## Zn₂Sn₂AsP₃ (C2)
DFT-r2SCAN results
upper limit of the phonon spectrum: 352 1/cm
highest longitudinal-optic mode frequency at the Brillouin zone centre: 352 1/cm
average phonon frequency ⟨ω⟩: 204 1/cm
θD (from mean phonon frequency): 391 K
maximum phonon gap: 61 1/cm
phonon zero-point energy EZP: 37.9 meV per atom

## BaPd(PO4)2 (C2/m)
DFT-r2SCAN results
upper limit of the phonon spectrum: 1188 1/cm
average phonon frequency ⟨ω⟩: 472 1/cm
θD (from mean phonon frequency): 905 K
maximum phonon gap: 177 1/cm
phonon zero-point energy EZP: 87.8 meV per atom
heat capacity per unit mass at constant volume and 298 K: 0.458 J/g·K

## RhAsS (P2₁3)
DFT-r2SCAN results
upper limit of the phonon spectrum: 390 1/cm
average phonon frequency ⟨ω⟩: 250 1/cm
θD (from mean phonon frequency): 479 K
maximum phonon gap: 25 1/cm
phonon zero-point energy EZP: 46.4 meV per atom
heat capacity per unit mass at constant volume and 298 K: 0.313 J/g·K

## Ba₂CaWO₆ (I4/m)
DFT-r2SCAN results
upper limit of the phonon spectrum: 829 1/cm
average phonon frequency ⟨ω⟩: 296 1/cm
θD (from mean phonon frequency): 567 K
maximum phonon gap: 114 1/cm
phonon zero-point energy EZP: 55.0 meV per atom
heat capacity per unit mass at constant volume and 298 K: 0.342 J/g·K